Calculated properties

According to r2SCAN, InAl$_{3}$(BO$_{3}$)$_{4}$ [R32] has a c$_{v}$ at 298 K of 0.670 kJ/(kg K).

At the r²SCAN+rVV10 level, Ag$_{2}$BeSiTe$_{4}$ [I$\bar{4}$] shows a c$_{v}$ at 298 K of 0.241 kJ/(kg K).

At the r²SCAN+U level, NiFeO(PO$_{4}$) [Pnma] shows a c$_{v}$ at 298 K of 0.605 kJ/(kg K).

According to r2SCAN, K$_{2}$CdAu$_{4}$S$_{4}$ [Ibam] has a c$_{v}$ at 298 K of 0.232 kJ/(kg K).

According to r2SCAN, Na2CuO4H4 [Pna21] has a c$_{v}$ at 298 K of 0.997 kJ/(kg K).

According to r2SCAN, K5ScO4 [Pmmn] has a c$_{v}$ at 298 K of 0.726 kJ/(kg K).

According to r²SCAN+rVV10, Na(CH$_{4}$ON$_{2}$)Cl·H$_{2}$O [C2] has a c$_{v}$ at 298 K of 1.22 kJ/(kg K).

At the r²SCAN+rVV10 level, BaAgAuGeS$_{4}$ [C2] shows a c$_{v}$ at 298 K of 0.286 kJ/(kg K).

At the r2SCAN level, SrYCuS$_{3}$ [P2$_{1}$/m] shows a c$_{v}$ at 298 K of 0.415 kJ/(kg K).

At the r2SCAN level, MgRh$_{2}$SnO$_{6}$ [R3] shows a c$_{v}$ at 298 K of 0.409 kJ/(kg K).

According to r²SCAN+rVV10, Cs$_{2}$S$_{3}$ [Cmc2$_{1}$] has a c$_{v}$ at 298 K of 0.322 kJ/(kg K).

According to r²SCAN+rVV10, ReO$_{2}$Cl$_{3}$ [Pnnm] has a c$_{v}$ at 298 K of 0.382 kJ/(kg K).

At the r2SCAN level, LaZnInS3 [Pnma] shows a c$_{v}$ at 298 K of 0.341 kJ/(kg K).

According to r2SCAN, CsSnF3 [Pnma] has a c$_{v}$ at 298 K of 0.373 kJ/(kg K).

At the r2SCAN level, Ca$_{2}$YSbO$_{6}$ [Pc] shows a c$_{v}$ at 298 K of 0.505 kJ/(kg K).

At the r2SCAN level, BaYCuS$_{3}$ [Cmcm] shows a c$_{v}$ at 298 K of 0.362 kJ/(kg K).